Compound	Space group	System	Theory	Result
ZrRu3C	Pm-3m	(100) surface	RPBE	RPBE-calculated nitrogen adsorption energy ΔE_N* -1.49 eV
YbNiGe	Pnma	(210) surface	RPBE	RPBE-calculated nitrogen adsorption energy ΔE_N* -0.39 eV
GdNiBC	P4/nmm	(001) surface	RPBE	RPBE-calculated nitrogen adsorption energy ΔE_N* -0.38 eV; RPBE-calculated oxygen adsorption energy ΔE_O* -0.41 eV; ΔE_N* − ΔE_O* (RPBE) 0.03 eV
ThRhAs	Pnma	(101) surface	RPBE	RPBE-calculated nitrogen adsorption energy ΔE_N* -0.87 eV
ReRh2Ir	P4mm	(001) surface	RPBE	RPBE-calculated nitrogen adsorption energy ΔE_N* -0.31 eV; RPBE-calculated oxygen adsorption energy ΔE_O* 0.49 eV; ΔE_N* − ΔE_O* (RPBE) -0.80 eV
LaPtSi	I41md	(112) surface	RPBE	RPBE-calculated nitrogen adsorption energy ΔE_N* -1.13 eV
ScFeSi	Pnma	(101) surface	RPBE	RPBE-calculated nitrogen adsorption energy ΔE_N* -1.41 eV
LiLaSn	Pnma	(101) surface	RPBE	RPBE-calculated nitrogen adsorption energy ΔE_N* -1.55 eV
LaTbNi2Si4	Amm2	(011) surface	RPBE	RPBE-calculated nitrogen adsorption energy ΔE_N* -1.00 eV